DFT results

Formula; Symmetry; Theory; Remark; Maximum spin magnetic moment on a single atom [μ_B]
BaMnO2; R-3m; GGA-PBE; -; 4.451
YFeS3; Pm-3m; GGA-PBE; doubtful; 2.343